{"formula": "PtAl2", "sg": "Fm-3m", "case": "isolated 2.92 nm thick (110) slab, 14-layer slab at 300 K, current in the [001] direction", "xc": "PBEsol + non-self-consistent spin-orbit coupling on rescaled r²SCAN geometries", "remark": "not checked against measurements", "ballistic conductance per width [G₀/nm]": 21.5, "ballistic conductance per cross-sectional area [×10¹⁵ S/m²]": 0.571, "ratio to the bulk's ballistic conductance per area": 0.657, "ratio to the bulk's conductivity (at the same constant relaxation time)": 0.443}
{"formula": "dissociation of adsorbed cyclo[C(CH3)(O)CHCHCHCH] into cyclo[C(CH3)(O)CHCCHCH]* and H* on Rh(100)", "xc": "r²SCAN+rVV10//rev-vdW-DF2", "remark": "the same calculation in rev-vdW-DF2 missed its lab check", "activation barrier from the adsorbed reactant [eV]": 0.90}
{"formula": "SrO", "sg": "Fm-3m", "case": "(100)-oriented surface, bulk cleaved between atomic layers separated by 2.58 Å, 15.5 Å slab with Sr and O in each outermost layer, after relaxation in the 1×1 in-plane cell", "xc": "r2SCAN meta-GGA", "remark": "on a k-mesh that may miss the band edges", "theoretical band gap of the slab (with its surface states) [eV]": 2.94}
{"formula": "monoclinic HfO2", "sg": "P21/c", "case": "Ca on Hf's site next to interstitial H, net spin 1 μB at charge +2 and 0 μB at charge +1", "xc": "HSE06 hybrid DFT", "remark": "the same atoms are lower as another defect; the host also self-traps holes; such energies were too low in their lab check", "vertical photoionization energy (hole release from charge +2) [eV]": 1.54}
{"formula": "amorphous In-Zn mixed oxide with a molar In-to-Zn ratio of 1:1", "case": "nearest metal to an H on metal at an O vacancy holding two H (charge +2)", "xc": "r²SCAN ΔSCF", "remark": "not checked against measurements; a learned potential made the glass; without the cell's charged background, about 0.2 eV higher per unit of positive charge; some sites include a lasting rearrangement of the glass", "core-level In 3d binding-energy shift (relative to its element's mean in the defect-free film, mean over 4 sites where that is In) [eV]": 0.23, "core-level In 3d binding-energy shift (relative to its element's mean in the defect-free film, lowest of 4 sites where that is In) [eV]": 0.00, "core-level In 3d binding-energy shift (relative to its element's mean in the defect-free film, highest of 4 sites where that is In) [eV]": 0.48}
{"formula": "additional tungsten atom in the amorphous TiO2 matrix", "case": "EF at midgap", "xc": "DD-PBE0 on r²SCAN geometries", "remark": "not checked against measurements; a learned potential made the glass", "most stable charge state [e]": 6}
{"formula": "the reaction CH3CH(CH3)CH3* → CH3CH(CH2)CH3* + H* on Al/Ru-terminated RuAl(110)", "xc": "optB88-vdW//rev-vdW-DF2", "remark": "the same calculation in rev-vdW-DF2 missed its lab check", "activation barrier from the adsorbed reactant [eV]": 0.79, "energy of the transition state relative to the gas-phase reactant [eV]": 0.13}
{"formula": "GaSb", "sg": "F-43m", "case": "under uniaxial compression along [100], all other stress components relaxed", "xc": "r2SCAN meta-GGA", "remark": "not checked against measurements", "ideal compressive strength (first peak of the true stress) [GPa]": 6.19, "engineering compressive strain at the peak stress [%]": 18, "ratio of the ideal strength to the Young's modulus": 0.097}
{"formula": "wet-etch step in which aqueous HF2⁻ breaks the Si-O bond of the SiO2 cluster model Si(OH)2F-OSiH3", "case": "1 M etchant, 4 more waters treated explicitly, associative channel", "xc": "ωB97M-V/SMD//B3LYP-D4", "remark": "this method missed its lab check; the change with temperature is unreliable", "Gibbs energy barrier at 80 °C (largest rise from the reactants or any minimum reached first) [kJ/mol]": 39.2, "log10 of the Eyring rate per bond in s⁻¹ (80 °C, 1 mol/L of etchant)": 7.1}
{"formula": "amorphous Ga-Zn mixed oxide with a molar Ga-to-Zn ratio of 1:1", "case": "Zn atom (neighbours O at 1.93, 2.04, 2.13 and 2.45 Å; H at 1.68 Å; nearest metal Ga at 2.86 Å; 1.68 Å from the defect) at interstitial H (charge -1; as H on metal; nearest metals Zn at 1.7 Å, Ga at 1.8 Å, Zn at 3.1 Å, Zn at 3.2 Å and Ga at 3.2 Å)", "xc": "r2SCAN meta-GGA", "remark": "such values missed their lab check; a learned potential made the glass; usually not the lowest form at this charge", "quadrupole coupling C_Q of ⁶⁷Zn [MHz]": -22.0, "field-gradient asymmetry η": 0.70}
{"formula": "a shorted capacitor of polar (Pca21) ZrO2 (001) between W(110) electrodes", "case": "8 cation planes thick, bcc W strained to fit the film, abrupt single-domain model, polarization counted from cubic fluorite, with 1 O removed for each outermost cation at its top interface, polarized toward the top interface, planes counted from the interface that the polarization points away from", "xc": "r²SCAN+rVV10", "remark": "not checked against measurements", "density of states at the Fermi level in cation plane 7 [per eV per cation]": 0.056, "density of states at the Fermi level in cation plane 8 [per eV per cation]": 0.39}
{"formula": "pristine palladium (111) substrate", "case": "C atom (bonded to H and 2 C, and to 2 Pd of the surface) of intact adsorbed Ru(EtCp)2, surface coverage 0.95 nm⁻²", "xc": "r²SCAN on r²SCAN+rVV10 geometries", "remark": "partly dissociated, with a bond stretched by over 18%", "Bader charge of C (ground state) [e]": -0.16, "Bader charge of C (with the core hole, counting its charge) [e]": -1.13, "adsorbate's gain of Bader electrons with the core hole (which overstates the charge transfer)": 0.91}
{"formula": "4H-SiC", "case": "titanium interstitial (Ti_i), polytype 4H, total charge Q = +4", "xc": "r2SCAN meta-GGA", "remark": "such values missed their lab check", "initial-state C 1s binding-energy shift from the perfect crystal (mean over 3 atoms 2.0 Å from the defect's centre) [eV]": 3.16, "initial-state C 1s binding-energy shift from the perfect crystal (mean over 3 atoms 2.4 Å from the defect's centre) [eV]": 2.48, "initial-state C 1s binding-energy shift from the perfect crystal (mean over 3 atoms 3.7 Å from the defect's centre) [eV]": 1.49}
{"formula": "bare AlN(10-10)", "case": "ordered monolayer of the phosphonic acid C11H23O3P (R-PO(OH)2 → RPO3H* + H*, R = undec-10-enyl, H* on a surface anion), 3.24 molecules per nm², 1 per cell", "xc": "rev-vdW-DF2", "remark": "this kind of calculation missed its lab check; such changes were mostly too negative; protons moved, so the layer isn't quite the equation's product", "change in work function on coating (the step in the vacuum level, with no band bending) [eV]": 0.91}
{"formula": "amorphous Ga-Zn mixed oxide with a molar Ga-to-Zn ratio of 5:1", "case": "O atom (bonded to 3 Ga; 3.16 Å from the defect) at an O vacancy holding one H (charge -1; as H on metal; the missing O was bonded to 2 Ga and 2 Zn; nearest metals Zn at 1.6 Å, Ga at 1.8 Å, Ga at 2.1 Å, Zn at 2.2 Å and Ga at 3.2 Å)", "xc": "r2SCAN meta-GGA", "remark": "such values missed their lab check; a learned potential made the glass; metals trap two of the electrons", "quadrupole coupling C_Q of ¹⁷O [MHz]": 5.00, "field-gradient asymmetry η": 0.34}
{"formula": "amorphous mixed oxide of indium, gallium and zinc in the atomic proportions 1:3:6", "case": "Zn atom (bonded to 4 O; 2.84 Å from the defect) at an O vacancy (charge +2; the missing O was bonded to 1 Ga and 3 Zn; nearest metals Zn at 2.0 Å, Zn at 2.5 Å, Zn at 2.8 Å, Zn at 2.8 Å and Ga at 3.0 Å)", "xc": "LAK on r²SCAN geometries", "remark": "such values missed their lab check; a learned potential made the glass; includes a lasting rearrangement of the glass", "quadrupole coupling C_Q of ⁶⁷Zn [MHz]": -13.4}